Calculated properties

LiSrTa2O6(OH) (Ama2), holes; HSE06 + SOC; absolute Seebeck coefficient S(T = 900 K) at doping level N = 1e+18 cm⁻³: 822 μV K⁻¹; absolute Seebeck coefficient S(T = 900 K) at doping level N = 1e+19 cm⁻³: 624 μV K⁻¹; absolute Seebeck coefficient S(T = 900 K) at doping level N = 1e+20 cm⁻³: 427 μV K⁻¹; absolute Seebeck coefficient S(T = 900 K) at doping level N = 1e+21 cm⁻³: 237 μV K⁻¹
matlockite-type BaClF, n-type conduction; HSE06 + SOC; absolute Seebeck coefficient S(T = 900 K) at doping level N = 1e+18 cm⁻³: -564 μV K⁻¹; absolute Seebeck coefficient S(T = 900 K) at doping level N = 1e+19 cm⁻³: -366 μV K⁻¹; absolute Seebeck coefficient S(T = 900 K) at doping level N = 1e+20 cm⁻³: -179 μV K⁻¹
Sr3Ga2N4 (C2/c), holes; r2SCAN + SOC; absolute Seebeck coefficient S(T = 900 K) at doping level N = 1e+18 cm⁻³: 722 μV K⁻¹; absolute Seebeck coefficient S(T = 900 K) at doping level N = 1e+19 cm⁻³: 524 μV K⁻¹; absolute Seebeck coefficient S(T = 900 K) at doping level N = 1e+20 cm⁻³: 330 μV K⁻¹; absolute Seebeck coefficient S(T = 900 K) at doping level N = 1e+21 cm⁻³: 159 μV K⁻¹
Ba2Ca2Bi2Se (#139), n-type conduction; r2SCAN + SOC (remark: The undoped crystal's own electrons and holes change the coefficient by 10 μV/K or more up to 10¹⁸ per cm³ at 600 K and up to 10¹⁹ at 900 K, and the second set's often at heavier doping and lower temperature too. Those values hang on the gap, and on giving electrons and holes the same relaxation time. r2SCAN usually makes a gap too narrow. HSE06 gives these bands a gap of 0.45 eV); absolute Seebeck coefficient S(T = 900 K) at doping level N = 1e+18 cm⁻³: -14 μV K⁻¹; absolute Seebeck coefficient S(T = 900 K) at doping level N = 1e+19 cm⁻³: -175 μV K⁻¹; absolute Seebeck coefficient S(T = 900 K) at doping level N = 1e+20 cm⁻³: -151 μV K⁻¹; absolute Seebeck coefficient S(T = 900 K) at doping level N = 1e+21 cm⁻³: -80 μV K⁻¹